First-principles data

zinc-blende-type BeO alloyed with Zn at a cation fraction of 16.7%, zero pressure, one Be₄₀Zn₈O₄₈ SQS
functional: DFT-LDA
remark: the same calculation in HSE06 missed its lab check
calculated electronic band gap (counting any defect levels): 4.7 eV

Y,H-codoped monoclinic ZrO₂ (P21/c) with Y on 3.12% of cation sites and H on 1.56% of anion sites, zero pressure, one Zr₃₁YO₆₃H SQS
functional: DFT-LDA
remark: not checked against measurements
calculated electronic band gap (counting any defect levels): 3.6 eV

polar Pca2₁ Hf₀.₅Zr₀.₅O₂ containing Sr on 6.25% of cation sites together with compensating O-site vacancies on 3.12% of O sites, (001) film, 0% epitaxial strain, one Hf₁₅Zr₁₅Sr₂O₆₂ SQS supercell
functional: HSE06 on r²SCAN+rVV10 geometries
remark: not checked against measurements
calculated electronic band gap (counting any defect levels): 5.1 eV

Ca,Mo-codoped polar orthorhombic ZrO₂ (Pca2₁) with 6.25% Ca and 6.25% Mo on the cation sites, at zero stress, one Zr₂₈Ca₂Mo₂O₆₄ SQS realization, spatially uniform switching, roles of polar and spacer layers exchanged
functional: HSE06 on r²SCAN+rVV10 geometries
calculated electronic band gap (at the transition state): 3.3 eV

bilayer of GaSe-type GaInS2 (S-Ga-In-S from the bottom) on GaSe in AbbA CbbC stacking, stacking order: bottom → top, anions: uppercase, in-plane lattices: strained to match
functional: rev-vdW-DF2 with spin-orbit coupling
remark: not checked against measurements
calculated electronic band gap: 1.2 eV

AlN in the wurtzite structure with 12.5% Mg and 12.5% Zr cation substitution in the form of all-dopant cation columns along the c direction, σ = 0, Al₃₆Mg₆Zr₆N₄₈ cell, lowest unconstrained +P → −P path found for 48 f.u.
functional: HSE06 on r²SCAN+rVV10 geometries
calculated electronic band gap (at the transition state): 3.9 eV

polar Pca2₁ HfO₂ containing Gd on 12.5% of cation sites together with compensating O-site vacancies on 3.12% of O sites, film constrained in plane to the (111) net of the polar phase, biaxially strained by 0%, own lowest-energy orientation, alloy modeled by one Hf₂₈Gd₄O₆₂ SQS
functional: HSE06 on r²SCAN+rVV10 geometries
remark: not checked against measurements; 4f levels left out
calculated electronic band gap (counting any defect levels): 5.4 eV

perovskite-type SrZrO₃ in which sodium replaces 1 of the strontium atoms and fluorine replaces 1 of the oxygen atoms in 8 formula units, cell relaxed to zero stress, most favorable configuration found, in space group Pm
functional: DFT (PBEsol)
remark: not checked against measurements
calculated electronic band gap: 3.8 eV

GaN:Li,Hf (8.33 and 16.7 cat%, respectively), layered hexagonal structure with the layers fixed flat, zero pressure, one Ga₃₆Hf₈Li₄N₄₈ SQS
functional: HSE06 on r²SCAN+rVV10 geometries
remark: this method missed its lab check
calculated electronic band gap (counting any defect levels): 2.1 eV

polar Pca2₁ Hf₀.₅Zr₀.₅O₂ containing Sr on 3.12% of cation sites together with compensating O-site vacancies on 1.56% of O sites, (111) layer, -3% biaxial strain, one quasi-random Zr₁₆Hf₁₅SrO₆₃ structure, lowest polarization-inversion path found with no constraint on the path, 32 formula units
functional: HSE06 on r²SCAN+rVV10 geometries
calculated electronic band gap (at the transition state): 5.2 eV

sodium- and aluminum-codoped wurtzite ZnO, with 4.17% and 4.17% of cation sites occupied, respectively, zero stress, single Zn₄₄Na₂Al₂O₄₈ SQS, lowest-energy unconstrained switching path found, 48 f.u. reversed
functional: HSE06 on r²SCAN+rVV10 geometries
calculated electronic band gap (at the transition state): 2.6 eV

perovskite BaZrO3 with 1 Ga for Zr and 1 Ta for Zr in 8 formula units, lowest arrangement found, stress-free, space group P4/m
functional: HSE06 on r²SCAN+rVV10 geometries
remark: not checked against measurements; its symmetry isn't settled
calculated electronic band gap: 4.4 eV

wurtzite ZnO with Al on 8.33% of the cation sites and compensating vacancies on 4.17% of the cation sites, stress-free, one quasi-random Zn42Al4O48 cell, lowest unconstrained path found for polarization reversal in 48 formula units
functional: HSE06 on r²SCAN+rVV10 geometries
calculated electronic band gap (at the transition state): 2.5 eV

wurtzite Al₀.₆₇Sc₀.₃₃N in which Ti replaces 8.33% of the cations and C replaces 8.33% of the anions, zero stress, single Al₂₈Sc₁₆Ti₄C₄N₄₄ SQS, lowest-energy unconstrained switching path found, 48 f.u. reversed
functional: HSE06 on r²SCAN+rVV10 geometries
calculated electronic band gap (at the transition state): 1.8 eV

non-polar orthorhombic (Pbcn) HfO2 with La on 12.5% of the cation sites and compensating vacancies on 3.12% of the O sites, with the dopants clustered on neighbouring sites, relaxed lattice, Hf₂₈La₄O₆₂ simulation cell
functional: DFT (r2SCAN)
remark: not checked against measurements
calculated electronic band gap (counting any defect levels): 3.9 eV

polar Pca2₁ ZrO₂ containing Zn on 3.12% of cation sites together with compensating O-site vacancies on 1.56% of O sites, film constrained in plane to the (111) net of the polar phase, biaxially strained by -2%, own lowest-energy orientation, alloy modeled by one Zr₃₁ZnO₆₃ SQS
functional: HSE06 on r²SCAN+rVV10 geometries
remark: not checked against measurements
calculated electronic band gap (counting any defect levels): 5.1 eV